First-principles data

non-crystalline LaAlO3, one Kr atom, guest stationary in the most stable position of one cell, its centre 1.92 Å from the nearest atom of the empty glass, nearest guest–host pair Kr–O at 2.87 Å; r²SCAN+rVV10 (remark: a learned potential made the glass; bonds of the glass change); Bader charge on Kr: 0.00 e; maximum displacement d_max of any glass atom: 1.76 Å; deformation energy of the glass: 0.93 eV; strain energy not recovered on removing the gas: 0.73 eV
reaction Ni(dmap)2* → Ni(dmap)* + dmap* on Al/Ni-terminated NiAl(110) precovered with 1.2 dmap per nm², 1.64 nm² cell, dmap: 1-dimethylamino-2-propoxide; r²SCAN+rVV10//rev-vdW-DF2 (remark: the same calculation in rev-vdW-DF2 missed its lab check on clean surfaces' barriers; the layer has a lower arrangement that the search missed; the search may have missed a lower arrangement of the layer; any barrier to entering the layer is left out; DFT didn't follow the whole path); saddle-point energy with respect to the gaseous reactant: -1.84 eV
reaction Ni(iPr-dad)2* → Ni(CH3CH(CH3)NCHCHNC(CH3)CH3)(iPr-dad)* + H* on Ni/Si-terminated NiSi(111) precovered with 3.9 Cl per nm², 1.54 nm² cell, iPr-dad: 1,4-diisopropyl-1,4-diazabutadiene; harmonic transition-state theory on RPBE//rev-vdW-DF2 (remark: includes a transfer of charge that depends on the cell, and is probably overstated; the layer rearranges into a higher form than its reference, and a lower one may exist; the search may have missed a lower arrangement of the layer; may be too fast, as any rise to the separated fragments isn't counted; the reactant is unbound in this method, so this means little); log10 of the forward rate coefficient in s⁻¹ at 200 °C: -1.5; log10 of the forward rate coefficient in s⁻¹ at 300 °C: 0.8; log10 of the forward rate coefficient in s⁻¹ at 400 °C: 2.4
amorphous In-Ga-Zn-O (In:Ga:Zn = 3:1:1), O atom (bonded to 3 In at 2.05 to 2.22 Å), melt-quench model no. 7, without defects; LAK on r²SCAN geometries (remark: such values missed their lab check; a learned potential made the glass); electric quadrupole coupling constant C_Q of the O-17 nucleus: 5.57 MHz